Calculated properties

## tantalum at a Σ7 (0001) twist boundary in hexagonal close-packed ruthenium, substituting for Ru, 0.75 solute atoms per nm²
LAK + Landauer transport results
remark: the same calculation in r2SCAN missed its lab check on pure metals' clean boundaries; may not be converged
excess specific resistance relative to the clean boundary: 0.011 fΩ m²
area-normalized resistance: 0.645 fΩ m²
mean electron reflection probability: 52.2 %
area-normalised Landauer conductance, G/A: 0.8097 ×10¹⁵ S/m²

## Σ11 (113)[11̄0] symmetric tilt grain boundary of CaF2-structured CoSi₂ with substitutional Co on Si sites, 2.13 solute atoms per nm²
LDA + Landauer transport results
remark: the same calculation in r2SCAN missed its lab check on pure metals' clean boundaries; what a magnetic solute adds depends strongly on the functional; the functionals differ on the solute's moment; may not be converged; its magnetic state is unsure
excess specific resistance relative to the clean boundary: -0.37 fΩ m²
area-normalized resistance: 1.49 fΩ m²
mean electron reflection probability: 54.7 %
area-normalised Landauer conductance, G/A: 0.3680 ×10¹⁵ S/m²

## P segregated at the fcc Cu Σ5 (310)[001] symmetric tilt GB, substituting for Cu, 2.47 solute atoms per nm²
LAK + Landauer transport results
remark: the same calculation in r2SCAN missed its lab check on pure metals' clean boundaries; may not be converged
excess specific resistance relative to the clean boundary: 0.207 fΩ m²
area-normalized resistance: 0.364 fΩ m²
mean electron reflection probability: 29.3 %
area-normalised Landauer conductance, G/A: 0.8070 ×10¹⁵ S/m²

## Al-on-Ir point defect in the 52.2° asymmetric (3 4̄ 0)//(2 1̄1 10) Σ75 grain boundary of IrAl (CsCl structure), lowest arrangement found, 5.95 antisite atoms per nm²
r²SCAN + Landauer transport results
remark: this method missed its lab check on pure metals' clean boundaries; includes any change in the boundary's own structure; a lower structure may exist; may not be converged
excess specific resistance relative to the clean boundary: 5.87 fΩ m²

## fcc Ir Σ7(321)[1̄11] symmetric tilt GB with C solute, interstitial, 3.62 solute atoms per nm²
PBEsol + Landauer transport results
remark: the same calculation in r2SCAN missed its lab check on pure metals' clean boundaries; the functionals differ widely on the added resistance; may not be converged
excess specific resistance relative to the clean boundary: -0.064 fΩ m²
area-normalized resistance: 0.660 fΩ m²
mean electron reflection probability: 57.1 %
area-normalised Landauer conductance, G/A: 0.8650 ×10¹⁵ S/m²

## interstitial C at the asymmetric 48.9° Σ51 (1 4̄ 0)/(1̄0 2̄ 7) grain boundary in bcc Mo, site ranked 2 of 123 from the most stable by a learned potential, 0.81 solute atoms per nm²
LAK + Landauer transport results
remark: the same calculation in r2SCAN missed its lab check on pure metals' clean boundaries
excess specific resistance relative to the clean boundary: -0.030 fΩ m²
area-normalized resistance: 1.04 fΩ m²
average probability that an electron coming from the (1 4̄ 0) grain is reflected: 55.8 %
average probability that an electron coming from the (1̄0 2̄ 7) grain is reflected: 53.7 %
area-normalised Landauer conductance, G/A: 0.5285 ×10¹⁵ S/m²

## Ni-substituted Σ27 (1 4̄ 1)/(1̄1 4̄ 5) asymmetric boundary (Al site, θ = 35.4°) of CsCl-type NiAl, lowest arrangement found, 1.92 antisite atoms per nm²
r²SCAN + Landauer transport results
remark: this method missed its lab check on pure metals' clean boundaries; includes any change in the boundary's own structure
excess specific resistance relative to the clean boundary: 0.096 fΩ m²

## (011)-twinned MnP-type NiSi with Si replaced by C at the twin boundary, 3.01 solute atoms per nm²
r²SCAN + Landauer transport results
remark: this method missed its lab check on pure metals' clean boundaries; may not be converged
excess specific resistance relative to the clean boundary: 0.060 fΩ m²
area-normalized resistance: 1.90 fΩ m²
mean electron reflection probability: 51.7 %
area-normalised Landauer conductance, G/A: 0.2720 ×10¹⁵ S/m²

## Si substituting for Ru at the Σ9 (221)[1-10] symmetric tilt grain boundary in CsCl-type RuAl, 1.25 solute atoms per nm²
LAK + Landauer transport results
remark: the same calculation in r2SCAN missed its lab check on pure metals' clean boundaries; may not be converged
excess specific resistance relative to the clean boundary: 0.285 fΩ m²
area-normalized resistance: 1.19 fΩ m²
mean electron reflection probability: 62.0 %
area-normalised Landauer conductance, G/A: 0.5228 ×10¹⁵ S/m²

## substitutional Cl on Ti sites at the (131) twin boundary in C54 TiSi₂, 1.37 solute atoms per nm², with a the shortest axis and c the longest
LAK + Landauer transport results
remark: the same calculation in r2SCAN missed its lab check on pure metals' clean boundaries; may not be converged
excess specific resistance relative to the clean boundary: 0.040 fΩ m²
area-normalized resistance: 1.95 fΩ m²
mean electron reflection probability: 55.0 %
area-normalised Landauer conductance, G/A: 0.2825 ×10¹⁵ S/m²

## Mn substituting for Sc at the Σ5 (210)[001] symmetric tilt grain boundary in L12 Al3Sc, 2.68 solute atoms per nm²
LDA + Landauer transport results
remark: the same calculation in r2SCAN missed its lab check on pure metals' clean boundaries; what a magnetic solute adds depends strongly on the functional; may not be converged
excess specific resistance relative to the clean boundary: 0.46 fΩ m²
area-normalized resistance: 1.94 fΩ m²
mean electron reflection probability: 52.9 %
area-normalised Landauer conductance, G/A: 0.2721 ×10¹⁵ S/m²

## Ni segregated at the fcc Rh Σ5 (210)[001] symmetric tilt GB, substituting for Rh, 1.24 solute atoms per nm²
PBEsol + Landauer transport results
remark: the same calculation in r2SCAN missed its lab check on pure metals' clean boundaries; what a magnetic solute adds depends strongly on the functional; the functionals differ on the solute's moment; may not be converged; its magnetic state is unsure
excess specific resistance relative to the clean boundary: 0.031 fΩ m²
area-normalized resistance: 0.348 fΩ m²
mean electron reflection probability: 44.9 %
area-normalised Landauer conductance, G/A: 1.289 ×10¹⁵ S/m²

## P at the Σ7 (321)[-111] symmetric tilt grain boundary in bcc W, interstitial, 2.66 solute atoms per nm²
r²SCAN + Landauer transport results
remark: this method missed its lab check on pure metals' clean boundaries; may not be converged
excess specific resistance relative to the clean boundary: 0.58 fΩ m²
area-normalized resistance: 1.76 fΩ m²
mean electron reflection probability: 59.3 %
area-normalised Landauer conductance, G/A: 0.3375 ×10¹⁵ S/m²

## substitutional Si on the Mo site at the (112)[11̄0] symmetric tilt grain boundary of C11b MoSi₂, 4.89 solute atoms per nm²
r²SCAN + Landauer transport results
remark: this method missed its lab check on pure metals' clean boundaries; may not be converged; sensitive to the cell, as the crystal has few channels
excess specific resistance relative to the clean boundary: -6.9 fΩ m²
area-normalized resistance: 7.95 fΩ m²
mean electron reflection probability: 50.8 %
area-normalised Landauer conductance, G/A: 0.06399 ×10¹⁵ S/m²

## Cu substituting for Al at the (101)[010] symmetric tilt grain boundary in θ-CuAl2, 1.08 solute atoms per nm²
r²SCAN + Landauer transport results
remark: this method missed its lab check on pure metals' clean boundaries; a lower structure of the clean boundary exists; may not be converged
excess specific resistance relative to the clean boundary: -0.024 fΩ m²
area-normalized resistance: 0.645 fΩ m²
mean electron reflection probability: 38.6 %
area-normalised Landauer conductance, G/A: 0.5991 ×10¹⁵ S/m²